{"formula": "alpha-PbO2-type TiO₂", "xc": "DFT (PBEsol)", "static εr": 67.6, "measured": "TiO2 (phase not stated): static permittivity 100 (same at 1 MHz)"}